Within RPA, AlB2-type ThSi<sub>2</sub> (at the r2SCAN geometry) is found to have a formation energy per atom of -0.47 eV/atom. In the lab, it shows a formation enthalpy of -174.1 kJ/mol (hexagonal, 298 K).